Simulation summary

With r2SCAN+rVV10, we obtain for the 2D heterojunction of monolayer HfSe2 and polar α-In2Se3-structured monolayer In2S3 (1×1 on 1×1 cells, the polar layer strained to fit) (remark: not checked against measurements) a biaxial strain of the α-In2Se3-type In2S3 layer of -3.08 % and a biaxial strain of the HfSe2 layer of 0.00 %.